DFT results

crystal, symmetry, method, "electrons per atom (filled shells, Ta 5d)", "electrons per atom (filled shells, Nb 4d)", "electrons per atom (filled shells, S 3p)", "band centre from the Fermi level (filled shells, S 3p) [eV]"
TaNb4S8, P6_3/mmc, DFT (r2SCAN), 3.8, 4.2, 4.4, -4.20